Calculated properties

formula  system  theory  remark  result
amorphous SiO2 with a methylated surface, used as a model of SiOCH, having 2.8 Si-CH3 and 1.4 OH per square nanometer  reaction O-H* + SiH(NMe2)3 → O-Si(NMe2)3* + H2 (SiH(NMe2)3 = tris(dimethylamino)silane), surface cell area 1.45 nm²  optB88-vdW//r2SCAN+rVV10  r2SCAN+rVV10 missed its lab check on barriers; one patch of a glass that a learned potential made; the slab may have a lower form  activation barrier (from the adsorbed state) 1.78 eV; transition-state energy (relative to the separated reactants) 0.71 eV
otherwise clean Ge(001)-2×1 in which one Sb atom replaces the first atom's dimer partner  reaction H* + H* → H2(g) (recombinative desorption) at neighbouring atoms of two dimers in one row (Ge-H and Ge-H), 2.56 nm² supercell  r2SCAN+rVV10  this method missed its lab check on barriers  activation barrier 1.64 eV; reverse barrier (from the adsorbed products) 0.38 eV
otherwise H-terminated Si(001)-(2×1)  reaction H* + Br* → HBr(g) (recombinative desorption) at the two atoms of one dimer (Si-H and Ge-Br), 2.36 nm² supercell  ωB97M-V//r2SCAN+rVV10 with a CCSD(T) cluster correction  r2SCAN+rVV10 missed its lab check on barriers; the saddle may be that of another motion  activation barrier 2.51 eV; reverse barrier (from the adsorbed products) 0.00 eV; overall barrier (largest rise from any state to a later one, desorption included) 2.71 eV
clean GaAs(001)-β2(2×4)  reaction Zn(CH3)2(g) → ZnCH3* + CH3* (dissociative adsorption; ZnCH3 goes to the As atom and CH3 to the Ga atom) at a threefold atom at the trench's edge and the dimer atom that it bears (bare Ga and bare As), 2.55 nm² cell  r2SCAN+rVV10  this method missed its lab check on barriers; no saddle was found; the barrier from the intact adsorbed state is unknown  activation barrier (from the start of the path) 0.00 eV
clean Si(001)-(2×1) terraces separated by rebonded SB steps  reaction Si3H8(g) → SiH(SiH3)2* + H* (dissociative adsorption) at the two atoms of the upper terrace's last dimer (bare Si and bare Si), 4.73 nm² supercell  RPBE//r2SCAN+rVV10  r2SCAN+rVV10 missed its lab check on barriers; the steps were kept buckled, though a level form with spins is lower in some methods  activation barrier (from the adsorbed state) 0.03 eV; transition-state energy (relative to the separated reactants) 0.20 eV; reverse barrier 1.78 eV; overall barrier (largest rise from any state to a later one) 0.20 eV
Si(001)-(2×1)-Cl surface, one C atom located just below the surface reaction site  reaction SiH4(g) + Cl* → H* + SiH3Cl(g) (exchange with a surface group; the two bonds swap partners) at a surface Si atom, 2.36 nm² supercell  rev-vdW-DF2//r2SCAN+rVV10  not checked against measurements  activation barrier (from the adsorbed state) 1.41 eV; transition-state energy (relative to the separated reactants) 1.27 eV; reverse barrier (from the adsorbed products) 1.53 eV; overall barrier (largest rise from any state to a later one, desorption included) 1.41 eV
hexagonal wurtzite ZnO(0001) surface hydroxylated with 5.6 bridge-bonded OH per nm²  reaction O-H* + SnBr4 → O-SnBr3* + HBr (first ligand exchange), 1.08 nm² supercell  rev-vdW-DF2//r2SCAN+rVV10  r2SCAN+rVV10 missed its lab check on barriers; a higher saddle may lie on the way; the polar slab has an unscreened field; the saddle covers only a later part of the step; the saddle may be that of another motion  activation barrier (from the adsorbed state) 2.09 eV; transition-state energy (relative to the separated reactants) -0.38 eV; reverse barrier (from the adsorbed products) 0.04 eV; overall barrier (largest rise from any state to a later one, desorption included) 2.41 eV
β-Si3N4(0001) with a mixed termination of 6.0 NH2 nm⁻² and 6.0 NH nm⁻²  etch step (*N)2(*NH)SiH + HF(g) → (*N)2SiHF···*NH2 (HF adding across the Si-N back bond (to *NH)), cell area 1.50 nm²  RPBE//r2SCAN+rVV10  r2SCAN+rVV10 missed its lab check on barriers; a higher saddle may lie on the way  activation barrier (from the adsorbed state) 1.22 eV; transition-state energy (relative to the separated reactants) 0.75 eV; reverse barrier 0.28 eV
a-Si:H with 10 at.% H (H12Si108 model)  reaction Si-Si + NH3 → Si-NH2 + H-Si of one molecule with one Si-Si bond, one site selected for a low TS, d(Si–Si) = 2.49 Å, neighbors: 4 Si (attacked atom), 4 Si (leaving atom), angles to the bond at the leaving atom = 82°, 111°, 132°  rev-vdW-DF2 on r2SCAN+rVV10 geometries  barely checked against measurements; a learned potential made the glass; probably about 0.2 eV too low, to judge by coupled cluster on molecules; the highest of 2 saddles  activation barrier (from the molecule's lowest state beside the bond) 0.63 eV
amorphous Al2O3 with 7.2 OH per nm²  reaction [C6H6N]* + MoOCl4 → Cl* + [C6H6N]MoOCl3 at a full inhibitor layer of aniline (bound by aniline + OH* → C6H6N* + H2O; 4.5 per nm²), 1.11 nm² cell  r2SCAN+rVV10  not checked against measurements; a higher saddle may lie on the way; from a constrained structure, not a true saddle; one patch of a glass that a learned potential made; the adsorbed precursor is ionized, so this holds only at about one per cell; the constraint may raise the top; the slab has a lower form  activation barrier (from the adsorbed state) 3.42 eV
ZrF4 (β polymorph), (-111) surface  ligand transfer F* + SiHCl(CH3)2 → Cl* + SiHF(CH3)2, which hands Cl to a top Zr atom (originally bonded to 6 F), 1.80 nm² supercell  r2SCAN+rVV10  this method missed its lab check on barriers; the barrier may be largely the molecule's release from another site  activation barrier (from the adsorbed state) 0.95 eV; transition-state energy (relative to the separated reactants) 0.30 eV; reverse barrier (from the adsorbed products) 0.86 eV; overall barrier (largest rise from any state to a later one, desorption included) 0.95 eV
bare Mo(110) slab  reaction RuCpEt(CO)2 → Ru(C5H5)(CO)2* + Et* (RuCpEt(CO)2 = dicarbonyl(cyclopentadienyl)(ethyl)ruthenium), surface cell area 1.12 nm²  r2SCAN+rVV10  this method missed its lab check on barriers  activation barrier (from the adsorbed state) 0.52 eV; transition-state energy (relative to the separated reactants) -3.79 eV